Simulation summary

Within r²SCAN, CaMg2 [P63/mmc] is found to have a crystal density of 1.737 g/cc, a ⟨d$_{NN}$⟩ of 3.254 Å and a closest atom–atom distance of 3.090 Å.
The (001) surface plane of LuAgSe$_2$ [No. 19] (t$_{film}$ = 13.4 Å) was studied in GGA-PBEsol, where its calculated E$_g$ equals 1.03 eV.
Within GGA-PBEsol, the (11-20) surface plane of AlNb$_2$ [No. 194] (t$_{film}$ = 7.0 Å) is found to have a surface energy σ of 2.24 J m-2.
Within GGA-PBE, the (001) surface plane of iron trigallide (FeGa$_3$) [No. 136] (t$_{film}$ = 16.5 Å) (remark: doubtful) is found to have a WF of 4.46 eV.
Within GGA-PBEsol, Sr$_2$SnTiO$_6$ [No. 123] is found to have a B$_0$ of 170 GPa.
Within r²SCAN, the (010) surface plane of GaAl$_4$As$_5$ [No. 8] (t$_{film}$ = 4.0 Å) is found to have a surface energy σ of 0.67 J m-2.
Ga$_{10}$P$_8$SbAs [No. 6] was studied in MACE-MPA-0 (machine-learned potential), where its mean atomic volume equals 21.9 Å³/atom.
Within r²SCAN, NiAl$_2$ [No. 164] is found to have an electronic density of states near the Fermi level (within about 0.4 eV) of 0.412 states/eV per atom.
Within GGA-PBE, the (110) surface plane of niobium monoarsenide (NbAs) [No. 109] (t$_{film}$ = 6.1 Å) (remark: doubtful: it includes the strain energy of another functional's geometry) is found to have a surface energy σ of 1.78 J m-2.
Within r2SCAN+rVV10, a 2D sheet of V$_2$MoO$_8$ [No. 8] (1-layer slab) (remark: doubtful) is found to have a VBM depth below vacuum of 8.73 eV.
Within GGA-PBE, a 2D sheet of SnGeSb$_4$Te$_8$ is found to have an E$_{vac}$ − E$_{CBM}$ of 4.11 eV.
The (11-20) surface of L11 CoPt [R-3m] (5.3 Å film) was studied in GGA-PBEsol, where its WF equals 4.98 eV.